r2SCAN+rVV10 predicts that RbAg2NbS4 in C2/m has a volume of 25.7 Å³/atom.
DFT (r2SCAN) gives tetragonal Fe$_2$Mn$_2$La$_3$Si$_4$ in I-4m2, #119 a formation energy of -0.52 eV/atom.
an optimally tuned hybrid predicts that orthorhombic Be$_2$LiP$_2$N$_5$ in Cmc2$_1$, #36 has a calculated band gap of 7.08 eV.
DFT (r2SCAN) gives ZnRhF7 in Imma a formation energy of -1.90 eV/atom.